At the DFT-r2SCAN level, zinc aluminum hafnium oxide (ZnAl2HfO6) [R3, rhombohedral] shows a mean electron effective mass of 0.47 electron masses.
At the HSE12 level, iron cobalt silicide (Fe2CoSi) [I-4m2, tetragonal] shows a computed band gap of 0.00 eV.
According to revTPSS, tantalum tungsten rhenium phosphide (TaW2ReP4) [C2, monoclinic] has a density of states within about 0.2 eV of the Fermi level of 0.422 states/eV per atom.
According to DFT-r2SCAN, potassium barium scandium oxide (KBaSc2O6) [P4/mmm, tetragonal] has a formation energy of -2.52 eV per atom.
According to optPBE-vdW, TiMo2AlC2 [P63/mmc] has a formation energy of -0.53 eV per atom.
According to r2SCAN+SOC, manganese titanium fluoride (MnTiF6) [Fm-3m, cubic] (+2% uniaxial strain along [111]) has a net magnetic moment of 0.62 μB per atom.
At the DFT-PBEsol level, ordered K0.5Li0.5TlO [Cm, monoclinic] shows a lowest optical phonon at the zone centre (negative if imaginary) of 51.19 cm⁻¹, a mean electronic relative permittivity of 5.074 and a long-wavelength refractive index (mean over directions) of 2.252.
According to DFT-HSE06, lanthanum lutetium aluminum sulfide (La2LuAlS6) [R3, rhombohedral] has a computed band gap of 3.09 eV.